HSE06 predicts that an N vacancy with 2 F atoms added near the interface between SiO₂ and the polar faces of GaN (at a depth of 1.3 Å in GaN, measured from interface 1 between its Ga face (0001) and SiO₂) (remark: one site in one model; the defect moves or rebonds away from this site; includes a wider rearrangement of the stack; not checked against measurements) has a binding energy (positive if bound) relative to 2 separate atoms of interstitial F 4.9 Å into the GaN (Fermi level at the CBM of GaN) of 5.31 eV.

ωB97X-D3(BJ) predicts that the transition state of the gas-phase ligand metathesis of In(CH₃)₃ with SiF₄ yielding In(CH₃)₂F and SiF₃CH₃ (on the singlet potential energy surface) has a In-C distance (breaking bond) of 2.29 Å, a In-C Mayer bond order (breaking bond) of 0.62, a Si-F distance (breaking bond) of 1.64 Å, a Si-F Mayer bond order (breaking bond) of 0.92, a In-F distance (forming bond) of 2.32 Å and a In-F Mayer bond order (forming bond) of 0.14.

HSE06 on r2SCAN geometries gives an In atom (bonded to 4 O; 3.21 Å from the defect) at an O vacancy (charge 0; the missing O was bonded to 2 In and 1 Ga; nearest metals In at 1.6 Å, Ga at 1.6 Å, In at 2.3 Å, In at 3.2 Å and Ga at 3.5 Å) in amorphous indium gallium oxide with an atomic In:Ga ratio of 3:1 (remark: such values missed their lab check, which had only other elements; a learned potential made the glass) a quadrupole coupling C_Q of ¹¹⁵In of -222 MHz.

r2SCAN gives a Zn atom (bonded to 4 O; 2.75 Å from the defect) at interstitial H (charge -1; as H on metal; nearest metals In at 1.8 Å, Zn at 2.5 Å, Zn at 2.6 Å, Zn at 2.7 Å and Zn at 3.2 Å) in amorphous indium zinc oxide with an atomic In:Zn ratio of 1:3 (remark: such values missed their lab check; a learned potential made the glass; usually not the lowest form at this charge) a quadrupole coupling C_Q of ⁶⁷Zn of -21.4 MHz and a field-gradient asymmetry η of 0.74.